{"compound": "O-covered Mo(110) (0.50 ML, threefold sites, 2×1)", "system": "Cl atom (in Cl3Hf; bonded to Hf, and to 2 Mo of the surface) of reacted HfCl4 (split into Cl3Hf (on Mo and O) and Cl (on Mo)), coverage 0.89 per nm²", "method": "RPBE ΔSCF on r2SCAN+rVV10 geometries", "remark": "not checked against measurements; other products may be lower", "chemical shift of the chlorine 2p3/2 binding energy relative to chlorine bonded to hafnium in HfCl4 vapour, corrected by adding the work function of the adsorbate-free surface [eV]": -2.12}
{"compound": "hydroxylated monoclinic HfO2(-111), with 2.3 terminal OH and 2.3 bridging OH per nm²", "system": "Cl atom (bonded to Cl; accepting an H bond from O) of intact adsorbed Cl2, coverage 0.76 per nm²", "method": "r2SCAN ΔSCF on r2SCAN+rVV10 geometries", "remark": "not checked against measurements; less sure, as electrons probably drifted into a level that the hole pulls down", "Cl 2p3/2 core-level shift with respect to Cl bound to another Cl in gaseous Cl2 [eV]": -3.34, "Cl 2p3/2 final-state shift with respect to Cl bound to Cl in gas-phase Cl2 [eV]": -2.38}
{"compound": "AlN(10-10) (clean surface)", "system": "Cl atom (bonded to Al of the surface) of reacted BCl3 (split into BCl2 (on Al and N) and Cl (on Al)), coverage 1.08 per nm²", "method": "PBEsol ΔSCF on r2SCAN+rVV10 geometries", "remark": "not checked against measurements; other products may be lower", "E_B(Cl 2p3/2) − E_B(Cl 2p3/2, Cl bonded to B in BCl3 gas) [eV]": -3.84}
{"compound": "clean NiSi(010) slab (Miller indices referred to the Pnma cell with b shortest)", "system": "Cl atom (in Cl4Mo; bonded to Mo, and to Si of the surface; one of 2 alike) of reacted MoCl5 (split into Cl4Mo (on Ni and Si) and Cl (on Si)), coverage 0.89 per nm²", "method": "RPBE ΔSCF on r2SCAN+rVV10 geometries", "remark": "not checked against measurements; the thin slab distorts; the surface is metastable, as it has a lower form; other products may be lower", "chemical shift of the chlorine 2p3/2 binding energy relative to chlorine bonded to hydrogen in HCl vapour, corrected by adding the work function of the adsorbate-free surface [eV]": -3.86}
{"compound": "clean α-Al2O3(0001) slab", "system": "Cl atom (bonded to Ta, and to Al of the surface; one of 3 alike) of intact adsorbed TaCl5, coverage 0.73 per nm²", "method": "r2SCAN ΔSCF on r2SCAN+rVV10 geometries", "remark": "not checked against measurements", "Cl 2p3/2 BE relative to that of Cl bound to Ta in TaCl5 vapor (2.32 Å from the adjacent heavy atom) [eV]": -0.79, "initial-state part of the Cl 2p3/2 shift (relative to Cl bonded to Ta in gaseous TaCl5, 2.32 Å from its heavy neighbour) [eV]": -0.09, "final-state (screening) part of the Cl 2p3/2 shift (relative to Cl bonded to Ta in gaseous TaCl5, 2.32 Å from its heavy neighbour) [eV]": -0.70}
{"compound": "am-InGaZnO4 with a surface OH concentration of 6.9 per nm²", "system": "Cl atom (in Cl5Si2; bonded to Si; one of 5 alike) of the adsorbed product of the step O-H* + Si2Cl6 → O-Si(SiCl3)Cl2* + HCl (SiCl3 = trichlorosilyl), coverage 0.86 per nm²", "method": "HSE06 ΔSCF on r2SCAN+rVV10 geometries", "remark": "not checked against measurements; one small patch, and a learned potential made the glass; the surface is metastable, as it has a lower form; the product may have lower forms", "E_B(Cl 2p3/2) − E_B(Cl 2p3/2, Cl bonded to Si in Si2Cl6 gas) [eV]": -1.31}
{"compound": "Ru(0001), with a quarter layer of O in hcp hollows (2×2)", "system": "Cl atom (bonded to In, and to Ru of the surface; one of 2 alike) of intact adsorbed InCl3, coverage 0.99 per nm²", "method": "r2SCAN ΔSCF on r2SCAN+rVV10 geometries", "remark": "not checked against measurements; partly dissociated, with a bond stretched by over 18%; at best metastable, as a reacted form is lower", "chemical shift of the chlorine 2p3/2 binding energy relative to chlorine bonded to indium in InCl3 vapour, corrected by adding the work function of the adsorbate-free surface [eV]": -3.21, "Cl 2p3/2 binding-energy shift excluding final-state relaxation, relative to Cl bound to In in gaseous InCl3 and aligned to the vacuum level by adding the adsorbate-free work function [eV]": -0.35, "final-state term of ΔBE(Cl 2p3/2) vs. Cl bonded to In in gas-phase InCl3, after adding the work function Φ of the adsorbate-free surface [eV]": -2.86}
{"compound": "H–Si(100)(2×1) with one Si–H bond per dimer atom", "system": "Cl atom (in Cl2Si; bonded to Si; one of 2 alike) of reacted SiCl2 (inserted into a surface Si-Si bond), coverage 0.85 per nm²", "method": "HSE06 ΔSCF on r2SCAN+rVV10 geometries", "remark": "not checked against measurements; other products may be lower", "E_B(Cl 2p3/2) − E_B(Cl 2p3/2, Cl bonded to Si in SiCl2 gas) [eV]": -2.21}
{"compound": "p(2×2)-O/Ir(111) (0.25 ML, fcc hollow)", "system": "Cl atom (bonded to Ti, and to Ir of the surface; one of 2 alike) of intact adsorbed TiCl4, coverage 0.98 per nm²", "method": "PBEsol ΔSCF on r2SCAN+rVV10 geometries", "remark": "not checked against measurements", "chemical shift of the chlorine 2p3/2 binding energy relative to chlorine bonded to titanium in TiCl4 vapour, corrected by adding the work function of the adsorbate-free surface [eV]": -2.11}
{"compound": "adsorbate-free (111) surface of CoSi2 with Si/Co/Si as its top three atomic layers", "system": "Cl atom (in Cl2In; bonded to In, and to Si of the surface) of reacted InCl3 (split into Cl2In (on Co and Si) and Cl (on Co and Si)), coverage 0.91 per nm²", "method": "r2SCAN ΔSCF on r2SCAN+rVV10 geometries", "remark": "not checked against measurements; other products may be lower", "chemical shift of the chlorine 2p3/2 binding energy relative to chlorine bonded to indium in InCl3 vapour, corrected by adding the work function of the adsorbate-free surface [eV]": -2.02, "Cl 2p3/2 binding-energy shift excluding final-state relaxation, relative to Cl bound to In in gaseous InCl3 and aligned to the vacuum level by adding the adsorbate-free work function [eV]": 0.58, "final-state term of ΔBE(Cl 2p3/2) vs. Cl bonded to In in gas-phase InCl3, after adding the work function Φ of the adsorbate-free surface [eV]": -2.60}
{"compound": "bare Cu(111) surface", "system": "Cl atom (in Cl3MoO; bonded to Mo) of reacted MoOCl4 (split into Cl3MoO (on Cu) and Cl (on Cu)), coverage 1.14 per nm²", "method": "r2SCAN ΔSCF on r2SCAN+rVV10 geometries", "remark": "not checked against measurements; other products may be lower; a charge-transfer final state, so the main line may lie higher", "chemical shift of the chlorine 2p3/2 binding energy relative to chlorine bonded to molybdenum in MoOCl4 vapour, corrected by adding the work function of the adsorbate-free surface [eV]": -3.30, "final-state term of ΔBE(Cl 2p3/2) vs. Cl bonded to Mo in gas-phase MoOCl4, after adding the work function Φ of the adsorbate-free surface [eV]": -1.96}
{"compound": "MgO(100) (clean surface)", "system": "Cl atom (bonded to Mo, and to Mg of the surface) of intact adsorbed MoO2Cl2, coverage 0.71 per nm²", "method": "PBEsol ΔSCF on r2SCAN+rVV10 geometries", "remark": "not checked against measurements; a bond of the surface opens", "E_B(Cl 2p3/2) − E_B(Cl 2p3/2, Cl bonded to Mo in MoO2Cl2 gas) [eV]": -3.31}
{"compound": "bare Al(111)", "system": "Cl atom (in Cl3Si; bonded to Si, and to Al of the surface) of reacted SiCl4 (split into Cl3Si (on Al) and Cl (on Al)), coverage 0.91 per nm²", "method": "PBEsol ΔSCF on r2SCAN+rVV10 geometries", "remark": "not checked against measurements; other products may be lower", "chemical shift of the chlorine 2p3/2 binding energy relative to chlorine bonded to silicon in SiCl4 vapour, corrected by adding the work function of the adsorbate-free surface [eV]": -3.19}
{"compound": "NiAl(110) (clean surface)", "system": "Cl atom (bonded to Al and 2 Ni of the surface) of adsorbed atomic Cl, coverage 1.08 per nm²", "method": "r2SCAN ΔSCF on r2SCAN+rVV10 geometries", "remark": "not checked against measurements", "chemical shift of the chlorine 2p3/2 binding energy relative to chlorine bonded to hydrogen in HCl vapour, corrected by adding the work function of the adsorbate-free surface [eV]": -3.71, "Cl 2p3/2 binding-energy shift excluding final-state relaxation, relative to Cl bound to H in gaseous HCl and aligned to the vacuum level by adding the adsorbate-free work function [eV]": 0.69, "final-state term of ΔBE(Cl 2p3/2) vs. Cl bonded to H in gas-phase HCl, after adding the work function Φ of the adsorbate-free surface [eV]": -4.40}
{"compound": "bare Co(0001) surface", "system": "Cl atom (in Cl3Hf; bonded to Hf; one of 2 alike) of the adsorbed product of the step HfCl4 → HfCl3* + Cl*, coverage 1.19 per nm²", "method": "PBEsol ΔSCF on r2SCAN+rVV10 geometries", "remark": "not checked against measurements; the product may have lower forms", "chemical shift of the chlorine 2p3/2 binding energy relative to chlorine bonded to hafnium in HfCl4 vapour, corrected by adding the work function of the adsorbate-free surface [eV]": -2.32}
{"compound": "pristine (10-10)-oriented slab of wurtzite-phase ZnO", "system": "Cl atom (in Cl3Hf; bonded to Hf, and to Zn of the surface; one of 2 alike) of the adsorbed product of the step HfCl4 → HfCl3* + Cl*, coverage 0.75 per nm²", "method": "HSE06 ΔSCF on r2SCAN+rVV10 geometries", "remark": "not checked against measurements; the product may have lower forms", "E_B(Cl 2p3/2) − E_B(Cl 2p3/2, Cl bonded to Hf in HfCl4 gas) [eV]": -1.58}
{"compound": "α-cristobalite SiO2(101) slab with single (Q3) silanols at a coverage of 4.9 nm⁻²", "system": "Cl atom (in Cl3H2HfO3Zr; bonded to Hf; accepting an H bond from O; one of 3 alike) of the adsorbed product of the step Zr-O-H* + HfCl4 → Zr-O-HfCl3* + HCl (earlier: ZrCl4 binds at O-H and loses Cl as HCl, then H2O replaces the grafted group's Cl with OH, releasing HCl (three times)), coverage 0.61 per nm²", "method": "HSE06 ΔSCF on r2SCAN+rVV10 geometries", "remark": "not checked against measurements; the product may have lower forms", "E_B(Cl 2p3/2) − E_B(Cl 2p3/2, Cl bonded to Hf in HfCl4 gas) [eV]": -1.41}
{"compound": "RuAl(110) (clean surface)", "system": "Cl atom (bonded to Al) of intact adsorbed AlCl3, coverage 1.00 per nm²", "method": "PBEsol ΔSCF on r2SCAN+rVV10 geometries", "remark": "not checked against measurements; at best metastable, as a reacted form is lower", "chemical shift of the chlorine 2p3/2 binding energy relative to chlorine bonded to aluminum in AlCl3 vapour, corrected by adding the work function of the adsorbate-free surface [eV]": -3.08}
{"compound": "bare Si0.5Ge0.5(100), with buckled dimers (p(2×2))", "system": "Cl atom (bonded to Si of the surface) of reacted SiHCl3 (split into Cl2HSi (on Ge) and Cl (on Si)), coverage 0.82 per nm²", "method": "r2SCAN ΔSCF on r2SCAN+rVV10 geometries", "remark": "not checked against measurements; one random arrangement of the alloy; other products may be lower", "E_B(Cl 2p3/2) − E_B(Cl 2p3/2, Cl bonded to Si in SiHCl3 gas) [eV]": -2.68, "Cl 2p3/2 XPS shift due to initial-state effects, relative to Si-bound Cl in SiHCl3 vapor [eV]": -0.40, "Cl 2p3/2 BE shift due to final-state effects, referenced to Cl bound to Si in SiHCl3 vapor [eV]": -2.28}
{"compound": "bare W(110) surface", "system": "Cl atom (in Cl2Ti; bonded to Ti, and to W of the surface; one of 2 alike) of reacted TiCl4 (split into Cl2Ti (on W) and 2 × Cl (on W)), coverage 0.88 per nm²", "method": "RPBE ΔSCF on r2SCAN+rVV10 geometries", "remark": "not checked against measurements; other products may be lower", "chemical shift of the chlorine 2p3/2 binding energy relative to chlorine bonded to titanium in TiCl4 vapour, corrected by adding the work function of the adsorbate-free surface [eV]": -2.22}
{"compound": "bare Rh(111) surface", "system": "Cl atom (in BCl2; bonded to B, and to Rh of the surface; one of 2 alike) of reacted BCl3 (split into BCl2 (on Rh) and Cl (on Rh)), coverage 1.01 per nm²", "method": "RPBE ΔSCF on r2SCAN+rVV10 geometries", "remark": "not checked against measurements; other products may be lower", "chemical shift of the chlorine 2p3/2 binding energy relative to chlorine bonded to boron in BCl3 vapour, corrected by adding the work function of the adsorbate-free surface [eV]": -2.95}
{"compound": "(111)-oriented TiN with O on every N site of the next growth layer and H attached to one of every three such O atoms", "system": "Cl atom (bonded to B; accepting an H bond from O; one of 3 alike) of intact adsorbed BCl3, coverage 1.08 per nm²", "method": "RPBE ΔSCF on r2SCAN+rVV10 geometries", "remark": "not checked against measurements; an idealized termination", "chemical shift of the chlorine 2p3/2 binding energy relative to chlorine bonded to boron in BCl3 vapour, corrected by adding the work function of the adsorbate-free surface [eV]": -4.11}